With r²SCAN+rVV10, we obtain for the 2-cation-layer rutile (P42/mnm) TiO₂(101) slab in vacuum (clean slab) (remark: not checked against measurements) a surface stress component parallel to the 4.58 Å lattice vector (positive = tensile) of 0.01 N/m, a surface stress perpendicular to the 4.58 Å cell edge (tensile positive) of 0.03 N/m and a surface shear stress magnitude along the 4.58 Å cell vector of 0.02 N/m.